Computed values

PBE+D3(BJ) predicts that LuCuNI in P3m1 has an energy of formation of -0.96 eV/atom.